Simulation summary

compound, space group, system, measured, theory, remark, result
Hf2O7Sc2, No. 227, -, -, SCAN+rVV10, -, theoretical smallest direct gap 2.761 eV
CaS3Sn2, No. 139, -, -, HSE, doubtful, theoretical smallest direct gap 0.478 eV
S2Se2TiW, No. 187, keeping the WNbS2Se2 lattice, -, GFN1-xTB (tight binding), doubtful: the gap is so narrow that the bands may be crossed or inverted, theoretical smallest direct gap 0.357 eV
NiO2, No. 186, "+1.5% biaxial strain parallel to (0001), zero out-of-plane strain", -, vdW-DF-cx, doubtful: it relaxed to a cell whose proportions differ from the given one's by over 8%, theoretical smallest direct gap 0.886 eV
CsF6NaSe, No. 149, -2% biaxial strain parallel to (0001), -, HSE, -, theoretical smallest direct gap 5.918 eV
GaO4Sb, No. 216, -, -, HSE, -, theoretical smallest direct gap 3.949 eV
Ga8P7As, F-43m, -, -, vdW-DF3-opt2, -, theoretical smallest direct gap 1.340 eV
Ir4Sb4Se3S, R3, on the lattice of Ir4Bi4Se3S, -, optB88-vdW, -, theoretical smallest direct gap 1.474 eV
rhombohedral Al4C3, No. 166, +3.6% [0001]/[11-20] shear strain, -, PBEsol0, -, theoretical smallest direct gap 3.545 eV; energy relative to the unstrained cell 5.346 meV/atom; shear stress 4.213 GPa
Ag2HgZrTe4, I-42m, -, -, DFT-LDA, -, theoretical smallest direct gap 0.412 eV
Mg2BrI3, Pm, +1.5% uniaxial strain along [010], -, rVV10, -, theoretical smallest direct gap 3.136 eV
lithium niobate-type MgO3Ti, -, "uniaxially strained by +2% along [11-20], zero transverse strain", unstrained MgO3Ti (R-3): band gap = 3.7 eV (298 K), DD-r²SCANH, -, theoretical smallest direct gap 6.003 eV